{"compound": "A-lanthanum sesquioxide", "system": "vacancy–Si defect pair (V_La–Si_La), charge -2, atom: O with 1 Si at 1.64 Å and 3 La at 2.55 to 3.21 Å, 1.6 Å from the defect", "method": "PBEsol ΔSCF on r2SCAN geometries", "remark": "such values missed their lab check", "O 1s XPS chemical shift vs. the equivalent site in the defect-free crystal [eV]": 0.54, "O 1s binding energy minus its site-averaged value in the defect-free lattice [eV]": 0.67}
{"compound": "otherwise H-covered Si(001)-2×1", "system": "band of the Si-H stretch of SiH bonded to Cl and two Si (one mode per cell) at the reacting site before the step Cl* + H* → HCl(g) (with one atom from each of two neighbouring top atoms that aren't dimerised (SiH-Cl and SiH-H); each site atom also has an outer H), 2.4 nm² cell", "method": "PBEsol", "remark": "not checked against measurements", "integrated IR absorption intensity per cell, polarised along the surface normal [km/mol]": 0.1}